First-principles data

added Ga atom in a-SiN:H (H content 20 at.%), +1 charge state, Fermi level at the middle of the gap, averaged over supercells using the most stable site in each / HSE06 on r²SCAN geometries (remark: not checked against measurements; the glass is a bond-switching model; the guest binds to a flaw of the glass in some cells) / solution energy (atomic Ga reference): -1.54 eV
4-atom Rh cluster on TiN(111) capped by 1 ML O occupying the N sites of the following layer, most stable structure located, not reacted with the substrate / RPBE (remark: the same calculation in r2SCAN+rVV10 missed its lab check; rests on an intact structure that is metastable against reacting with the surface; an idealized termination) / energy released per atom when isolated adatoms aggregate into the cluster (positive if exothermic): 1.11 eV / single-atom removal energy, referenced to an isolated adatom on the surface: 2.43 eV / ΔE per atom relative to bulk metal: 2.27 eV / Eb = (E_slab + n E_atom − E_cluster/slab)/n: 2.71 eV / fragmentation energy, N → 2 + 2 atoms, both fragments adsorbed: 3.51 eV